| compound | case | method | result |
|---|---|---|---|
| molecule of C₆H₁₈N₄ in an aqueous environment | singlet; ligand, in any protonation state: triethylenetetramine | B3LYP-D4/C-PCM with no outer waters | r(N–H) for the most positive H 1.020 Å; ZPE 678.5 kJ/mol |
| C₆H₆N₃(1+) (solvent: water) | singlet, protonated at ring N ×2; ligand, in any protonation state: benzotriazole | B3LYP-D4/C-PCM with no outer waters | r(N–H) for the most positive H 1.024 Å; ZPE 315.8 kJ/mol |
| molecule of C₂H₅NO₂ in an aqueous environment | singlet, protonated at amine N; ligand, in any protonation state: glycinate | B3LYP-D4/C-PCM with no outer waters | r(N–H) for the most positive H 1.029 Å; ZPE 213.5 kJ/mol |
| aqueous [Hg(NH3)6]²⁺ | octahedral, singlet | B3LYP-D4/C-PCM with no outer waters | r(N–H) for the most positive H 1.022 Å; ZPE 579.0 kJ/mol; harmonic symmetric stretching wavenumber νs(Hg–ligand) 305 cm^-1; CN(Hg) 6 |
| [Ag(NH₃)₂]+ in water | linear, singlet | B3LYP-D4/C-PCM with no outer waters | r(N–H) for the most positive H 1.024 Å; ZPE 199.5 kJ/mol; harmonic symmetric stretching wavenumber νs(Ag–ligand) 366 cm^-1; CN(Ag) 2 |
| aqueous C3H4NS⁺ | singlet; ligand, in any protonation state: thiazole | B3LYP-D4/C-PCM with no outer waters | r(N–H) for the most positive H 1.025 Å; ZPE 179.4 kJ/mol |
| [Mn(NH₃)₆]³⁺ complex in water | octahedral, quintet | B3LYP-D4/C-PCM with no outer waters | r(N–H) for the most positive H 1.026 Å; ZPE 608.4 kJ/mol; harmonic symmetric stretching wavenumber νs(Mn–ligand) 436 cm^-1; CN(Mn) 6 |
| C₂H₄NO₂⁻ dissolved in water | singlet, protonated at amide N; ligand, in any protonation state: acetohydroxamate | B3LYP-D4/C-PCM with no outer waters | r(N–H) for the most positive H 1.021 Å; ZPE 171.4 kJ/mol |
| C₇H₇N₂(1+) (solvent: water) | singlet, protonated at ring N ×2; ligand, in any protonation state: benzimidazole | B3LYP-D4/C-PCM with no outer waters | r(N–H) for the most positive H 1.020 Å; ZPE 346.7 kJ/mol |
| monoanion [MoO₃(C₂H₄NO₂)]⁻ in water solution | distorted trigonal bipyramidal, singlet, ligand bound by 1 O on N and 1 carbonyl O, protonated at amide N; ligand, in any protonation state: acetohydroxamate | B3LYP-D4/C-PCM with no outer waters | r(N–H) for the most positive H 1.020 Å; ZPE 201.3 kJ/mol; CN(Mo) 5 |
| C₂H₉N₂(1+) (solvent: water) | singlet, protonated at amine N; ligand, in any protonation state: ethylenediamine | B3LYP-D4/C-PCM with no outer waters | r(N–H) for the most positive H 1.028 Å; ZPE 327.8 kJ/mol |
| [Au(NH₃)₂]+ in water | linear, singlet | B3LYP-D4/C-PCM with no outer waters | r(N–H) for the most positive H 1.025 Å; ZPE 204.3 kJ/mol; harmonic symmetric stretching wavenumber νs(Au–ligand) 488 cm^-1; CN(Au) 2 |